Simulation summary

r²SCAN+U gives Ni2Mn3O8 in Pmn21 a CBM effective mass of 1.60 mₑ.
r2SCAN predicts that KPuO4 in C2/c has a formation energy from the elements of -2.4 eV/atom.
r2SCAN gives CsCdPdF5 in Imma a CBM effective mass of 2.40 mₑ.
r²SCAN+U gives triplite-type Co2(PO4)F in C2/c a principal EFG component Vzz at the P site of 0.73 ×10²¹ V/m², a ηQ(P) of 0.59, a principal EFG component Vzz at the F site of 5.13 ×10²¹ V/m² and a ηQ(F) of 0.48.
HSE06 gives CsK2CrCl8 in P2/m a largest absolute integrated magnetization in any Cr atomic sphere of 2.52 Bohr magnetons.
r²SCAN+rVV10 predicts that La2PtTe in R3m has an average imaginary part of the interband relative permittivity (800–2500 nm) of 26.
r2SCAN gives MgPd8In2 in C2/m an optical reflectivity R at 450 nm of 54 %, an optical reflectivity R at 550 nm of 58 %, an optical reflectivity R at 633 nm of 61 % and an optical reflectivity R at 650 nm of 62 %.
HSE06 predicts that K2CaThF8 in I-4m2 has a calculated direct band gap of 9.09 eV, a calculated energy gap including spin-orbit interaction of 9.08 eV and a calculated direct band gap with SOC of 9.09 eV.
HSE06 predicts that C20H24N6NiO4 in P-1 has a calculated direct band gap of 2.94 eV and a calculated energy gap including spin-orbit interaction of 2.91 eV.
HSE06 gives MgHf4Te8 in R-3m a calculated energy gap including spin-orbit interaction of 0.00 eV.
r2SCAN predicts that Y2Co2Ga in C2/c has a bulk modulus B of 84 GPa.
r²SCAN+U gives TlBe2WF8 in R-3 a local magnetic moment on W of 1.54 Bohr magnetons.
r2SCAN gives Pd2Au5In in Pbam a bulk resistivity times mean free path along the axis where the product is largest of 20.4 ×10⁻¹⁶ Ω m².
r2SCAN predicts that K2BeSnF6 in P1 has a shortest Be–F distance of 1.52 angstrom, a shortest Sn–F distance of 2.01 angstrom and a shortest K–F distance of 2.56 angstrom.
r²SCAN shifted to the HSE06 gap gives LiAgNp2O2Te2 in P-4m2 a real part of the refractive index at 589 nm with the electric field perpendicular to c of 2.95 and a refractive index nc at 589 nm of 2.96.
r2SCAN predicts that Y2Ru2Ga2C in C2/m has a 44 component of the elastic stiffness tensor in Voigt notation of 79.3 GPa, a 55 component of the elastic stiffness tensor in Voigt notation of 58.0 GPa, a 66 component of the elastic stiffness tensor in Voigt notation of 47.6 GPa, a 15 component of the elastic stiffness tensor in Voigt notation of 24.9 GPa, a 25 component of the elastic stiffness tensor in Voigt notation of 12.7 GPa and a 35 component of the elastic stiffness tensor in Voigt notation of -11.8 GPa.